DFT results

Calculations on WOsCsO6 (space group No. 74) with r2SCAN meta-GGA yield an Os quadrupolar coupling constant CQ (absolute value) of 320 MHz and a highest nuclear quadrupole resonance frequency of osmium of 161 MHz.
Calculations on In3IrNa (space group No. 65) with r2SCAN meta-GGA yield an Ir quadrupolar coupling constant CQ (absolute value) of 158 MHz and a highest nuclear quadrupole resonance frequency of iridium of 88.4 MHz.
With r2SCAN meta-GGA, we obtain for Ga3Ir4Sc (space group No. 123) an Ir quadrupolar coupling constant CQ (absolute value) of 195 MHz and a highest nuclear quadrupole resonance frequency of iridium of 99.1 MHz.
With r2SCAN+rVV10, we obtain for RuHg2RbBr8 (space group No. 2) a Hg quadrupolar coupling constant CQ (absolute value) of 277 MHz and a highest nuclear quadrupole resonance frequency of mercury of 150 MHz.
With r2SCAN meta-GGA, we obtain for Au2Pt5Mg (space group No. 139) an Au quadrupolar coupling constant CQ (absolute value) of 5.50 MHz and a highest nuclear quadrupole resonance frequency of gold of 2.75 MHz.
With r2SCAN meta-GGA, we obtain for Mg3Ir2PtIn3 (space group P-62m) an Ir quadrupolar coupling constant CQ (absolute value) of 152 MHz, a highest nuclear quadrupole resonance frequency of iridium of 76.1 MHz, an electric field gradient Vzz at Pt of 11.3 ×10²¹ V/m² and a Pt quadrupolar asymmetry parameter ηQ of 0.00.
Calculations on ZnAu4PdMg2 (space group No. 123) with r2SCAN meta-GGA yield an Au quadrupolar coupling constant CQ (absolute value) of 111 MHz and a highest nuclear quadrupole resonance frequency of gold of 59.0 MHz.
Calculations on NiIrPt6 (space group I4/mmm) with r2SCAN meta-GGA yield an Ir quadrupolar coupling constant CQ (absolute value) of 107 MHz and a highest nuclear quadrupole resonance frequency of iridium of 53.3 MHz.
Calculations on CaAuIn4 (space group Cmcm) with r2SCAN meta-GGA yield an Au quadrupolar coupling constant CQ (absolute value) of 46.5 MHz and a highest nuclear quadrupole resonance frequency of gold of 23.4 MHz.
Calculations on Pt6PdLa2B (space group No. 166) with r2SCAN meta-GGA yield a B quadrupolar coupling constant CQ (absolute value) of 0.142 MHz.
With r2SCAN meta-GGA, we obtain for AuNiSi2 (space group No. 164) an Au quadrupolar coupling constant CQ (absolute value) of 409 MHz and a highest nuclear quadrupole resonance frequency of gold of 204 MHz.
Calculations on Sr2Ir2Ge2B (space group C2/m) with r2SCAN meta-GGA yield an Ir quadrupolar coupling constant CQ (absolute value) of 98.1 MHz and a highest nuclear quadrupole resonance frequency of iridium of 49.6 MHz.